## Ti6O2N in P-31m
linear response in r2SCAN results
electron-phonon coupling parameter λ_el-ph: 0.651

## V3Re2Ge in P63/mmc
r²SCAN results
atomic volume: 13.5 A^3/atom

## Nb2Se3 in #11
G₀W₀@r2SCAN results
Fermi-level band narrowing in r2SCAN-based single-shot GW: -1 %
occupied band width W_occ (G0W0 starting from r²SCAN): 6.64 eV
Fermi-level renormalisation factor Z from single-shot GW on r²SCAN: 0.667

## Mg3TeSe2 in #71
an optimally tuned hybrid (PBE-based) results
tuned percentage of short-range HF exchange: 36.9 %
WF spread Ω for the orbital used to tune the hybrid: 2.98 Å²

## Cu2MgIn2S5 in #8
a fit to the RPA's screening (on r2SCAN's bands) results
screening parameter μ: 1.23 Å⁻¹

## chalcopyrite BeSiAs2
r2SCAN, without spin-orbit coupling, over all directions results
m_e*: 0.34 m0

## MgZr(BO3)2 in R-3
HSE results
E_f: -2.92 eV atom⁻¹

## TlPr3O6 in #36
r²SCAN results
r2SCAN BTE mean free path Λ_50 at 50% thermal conductivity accumulation at room temperature: 56.2 nm
κ_L (avg., isotopically pure, 300 K, r2SCAN-BTE): 3.48 W m-1 K-1
τ_4ph⁻¹/τ_tot⁻¹ for heat-carrying modes (r2SCAN-BTE, T = 300 K): 8.8 %

## Fe19Si12O48 in #2
r2SCAN+U results
theoretical density: 4.13 g/cm^3
energy relative to the most stable decomposition products: 41 meV/atom

## orthorhombic perovskite SrNbO3
r²SCAN results
E_f: -3.10 eV atom⁻¹

## Ta3C2(0001) in #164
r²SCAN results
surface formation energy: 2.58 J m-2

## Mg3Se4O10Cl2 in #12
r2SCAN+U results
E_f: -1.61 eV atom⁻¹

## CrB-type LaGa in Cmcm
r²SCAN results
second-highest principal plasma energy divided by the highest: 0.83
fraction of incident solar radiation absorbed by a flat surface: 46 %
light transmittance τ_v of a layer of thickness 10 nm under daylight illumination: 20 %
plasmonic figure of merit −ε′/ε″ at 633 nm: 0.00
optical reflectivity at a wavelength of 633 nm: 53 %
difference in %R between polarizations (λ = 633 nm): 1 points

## SnSiO3 in #148
AMSET without the carriers' screening of phonons (r2SCAN's bands fitted to HSE06's, with spin-orbit coupling) results
electron mobility at 900 K (AMSET): 4 cm2/V·s
n-type Seebeck coefficient S (10¹⁹ cm⁻³, 900 K, AMSET): -511 μV/K
electron mobility μ_e at 900 K along the second-highest-mobility axis (AMSET): 5 cm2/V·s
polar optical phonon scattering rate of electrons in the pure crystal at 900 K: 427.4 per ps
polar optical phonon (POP) fraction of intrinsic electron scattering at 900 K: 77 %
n-type electrical conductivity from AMSET at a carrier density of 10¹⁹ cm⁻³ and T = 900 K: 5 S/cm

## Fe3Zn5(110) in #65
r²SCAN results
work function: 4.45 eV

## gallium(III) phosphate (GaPO4) in #63, temperature: 300, mass of: Ga, mass: 49.4
Boltzmann equation in PET-MAD, on a structure that the potential relaxed and DFT didn't, with Ga's mass set to 49.4 results
proportion of lattice thermal conductivity due to intermode tunnelling at room temperature (Boltzmann transport, ML interatomic potential, modified mass for one element): 4.24 %
relative contribution of four-phonon processes to the scattering of heat-carrying modes at room temperature, from the Boltzmann transport equation with a machine-learned potential and one element's atomic mass modified: 8.9 %
phonon mean free path at 50% cumulative lattice thermal conductivity at room temperature (BTE, machine-learning potential, one element's mass changed): 25.4 nm
a-axis phonon thermal conductivity κ_ph at room temperature (Boltzmann transport, machine-learned force field, one element's mass artificially changed): 11.22 W m-1 K-1
κ_ph,b (300 K, BTE with an ML potential, modified mass for one atomic species): 9.09 W m-1 K-1
c-axis lattice thermal conductivity κ_l at room temperature from Boltzmann transport with a machine-learning force field (MLFF) and a modified mass for one atomic species: 6.10 W m-1 K-1

## CuMnTiS4(001) in #74
r²SCAN results
surface formation energy: 0.49 J m-2

## RuBe4 in #63
r²SCAN results
charge-current spin polarization P_j (majority spin positive): 0.00 %
lowest intraband plasma frequency over all polarization directions: 4.45 eV
intraband plasma frequency maximised over crystal directions: 6.38 eV
ρλ product: 10.2 10⁻¹⁶ Ω m²
minimum ρλ over the transport axes: 8.3 10⁻¹⁶ Ω m²
ρλ along the worst axis: 16.3 10⁻¹⁶ Ω m²

## Ca3Al in Pnma
r2SCAN, from the Fermi surface results
average plasma frequency ω_p: 1.28 eV

## ZnGa2O4 in Imma
r2SCAN+U results
magnetization M: 0.00 μ_B/atom

## CaNbO4(100) in #14
r²SCAN results
remark: may be polar
surface formation energy: 0.90 J m-2

## NiRhB in Pnma, (100) surface, no spin
r²SCAN results
work function: 5.00 eV

## SrCa5O6(131) in #12
r²SCAN results
valence band maximum below the vacuum level: 4.11 eV

## Ba3Ir2O9 in R-3c
r²SCAN results
theoretical density: 7.65 g/cm^3
energy relative to the most stable decomposition products: -27 meV/atom
E_coh per atom: 5.19 eV atom⁻¹

## Zr3SiO8 in I-42m
r²SCAN results
atomic volume: 10.7 A^3/atom

## Sr4Pt3Ag in Pmm2
r²SCAN results
magnetization M: 0.00 μ_B/atom

## Zn4BeS5 in #82
r²SCAN results
atomic volume: 18.4 A^3/atom

## KPb in #142
strained cells' levels (r2SCAN, without spin-orbit coupling) results
deformation potential constant for holes: 0.4 eV

## SrLaFeRuO6(10-2) in #7
r²SCAN results
surface formation energy: 1.41 J m-2

## LaRhCd3 in #11
r²SCAN results
bulk modulus: 66 GPa

## cotunnite hafnium(IV) oxide
r²SCAN results
aa component of the lattice thermal conductivity tensor at room temperature (BTE with r2SCAN force constants): 7.97 W m-1 K-1
lattice thermal conductivity along the b axis at room temperature (BTE, r2SCAN): 8.72 W m-1 K-1
lattice contribution to the c-axis thermal conductivity at room temperature from Boltzmann transport theory at the r2SCAN level: 6.24 W m-1 K-1
r2SCAN BTE mean free path Λ_50 at 50% thermal conductivity accumulation at room temperature: 10.3 nm
κ_L (avg., isotopically pure, 300 K, r2SCAN-BTE): 7.67 W m-1 K-1
τ_4ph⁻¹/τ_tot⁻¹ for heat-carrying modes (r2SCAN-BTE, T = 300 K): 10.0 %
lab value: HfO2 (phase not stated): thermal conductivity 1.7 W/(m K) (298 K, typical insulator ceramic, specific gravity 9.0), thermal conductivity 1.14 W/(m K) (298 to 698 K)

## CaCu2SiTe3S in Cm
r2SCAN+rVV10 results
E_f: -0.59 eV atom⁻¹